LC-ωPBE-D3(BJ)/SMD//B3LYP-D4 gives the cleavage of the Si–N bond of the silicon nitride cluster model Si(NH2)3-NH2 by HF in aqueous solution (2 added explicit waters, c(etchant) = 1 mol/L, along the associative path) (remark: this method missed its lab check) a Gibbs energy of the reactant complex relative to the separated reactants (25 °C) of -7.4 kJ/mol, a Gibbs energy of the first transition state relative to the separated reactants (Si-F forms, 25 °C) of 4.3 kJ/mol, a Gibbs energy of the first intermediate relative to the separated reactants (adduct, 25 °C) of -45.8 kJ/mol, a Gibbs energy of the second intermediate relative to the separated reactants (adduct, 25 °C) of -45.5 kJ/mol, a Gibbs energy of the second transition state relative to the separated reactants (Si-N breaks, 25 °C) of -25.2 kJ/mol and a Gibbs energy of the product complex relative to the separated reactants (25 °C) of -92.9 kJ/mol.
r²SCAN molecular dynamics gives the F recoil in AlF3 (α-AlF3, CN 2 (Al), 176-atom box at 0 K, [0.76 0.24 -1 0.91] recoil 28° from the nearest neighbour bond, impact parameter 0.7 Å on the F atom 5.0 Å away along the path) (remark: not checked against measurements) a threshold displacement energy (for any lasting damage) of 44.8 eV and a threshold displacement energy (for a Frenkel pair, not necessarily of the struck atom) of 44.8 eV.
r²SCAN+rVV10 gives a surface Hf atom (bonded to 6 O, and to O of the adsorbate; 0.9 Å below the adsorbate-free surface's top heavy atom; one of 2 alike) beside intact adsorbed CoCp(CO)2 on clean m-HfO2(-111) (θ = 0.76 nm⁻²) a shortest bond length Hf-O of 2.06 Å, a longest bond length Hf-O of 2.34 Å and a bond length Hf-O (to the adsorbate) of 2.13 Å.
r²SCAN predicts that Fe solute atom at the [1-10]-axis Σ3 symmetric tilt CSL boundary on the (112) plane of bcc Mo (one impurity atom per 0.73 nm²) (remark: only its sign was checked against measurements) has a Rice-Wang change in the work of separation per solute atom (negative if embrittling) (solute at its most stable site on either fracture surface) of -0.40 eV and a change in the work of separation per area (solute at its most stable site on either fracture surface) of -0.09 J/m².
r²SCAN molecular dynamics gives the recoil ejection of O from the surface of bare tetragonal SrTiO3(001), SrO-ended (kick along the outward normal to the O atom, which has 1 O-Ti and 4 O-Sr bonds to the surface and is outermost, 1.21 nm² cell at 0 K, one trajectory after a recoil of 10.05 eV) (remark: the fragment may still share charge with the slab where its flight was stopped) a kinetic energy of the O along the normal (at 4.98 fs) of 9.04 eV, a kinetic energy of the O along the normal (at 10.36 fs) of 7.45 eV, a kinetic energy of the O along the normal (at 15.29 fs) of 6.08 eV, a kinetic energy of the O along the normal (at 21.96 fs) of 4.68 eV, a kinetic energy of the O along the normal (at 29.52 fs) of 3.72 eV and a kinetic energy of the O along the normal (at 36.47 fs) of 3.16 eV.
HSE gives a Pb_Ca center in CaF2 (Fm-3m, cubic) (remark: a further charge may be stable) a highest stable charge of 2 e and a lowest stable charge of -4 e.
HSE06 on r²SCAN geometries predicts that a Zn atom (bonded to 5 O; 3.23 Å from the defect) at interstitial H (charge +1; as a hydroxyl; nearest metals Ga at 2.4 Å, Zn at 2.6 Å, Ga at 2.6 Å, Zn at 3.1 Å and Ga at 3.1 Å) in amorphous gallium-zinc oxide (5:1 Ga:Zn) (remark: such values missed their lab check; a learned potential made the glass; includes a lasting rearrangement of the glass) has a quadrupole coupling C_Q of ⁶⁷Zn of -16.8 MHz.
PBE0-D3(BJ) on r²SCAN+rVV10 geometries predicts that the reaction Si-H + NH3 → Si-NH2 + H2 of one molecule with one Si-H bond in Si-rich hydrogenated amorphous silicon nitride (a-SiN:H, 13 at.% H, Si52N56H16 supercell) (mean from a sample of 3 typical bonds) (remark: the same calculation in r2SCAN+rVV10 missed its lab check on reaction energies; the glass is a bond-switching model) has a reaction energy (from the free gas and the empty glass, with the by-product removed to the gas, negative if favourable) of -0.39 eV.